Simulation summary

Within PET-OMat-S (machine-learned potential), HfNb4N5 (C2/m) (remark: without LO-TO splitting) is found to have a highest-frequency Γ mode without LO–TO splitting of 627 1/cm.

Within PET-OMAD-S (machine-learned potential), LiInC (#194) (remark: without LO-TO splitting) is found to have a highest-frequency Γ mode without LO–TO splitting of 551 1/cm.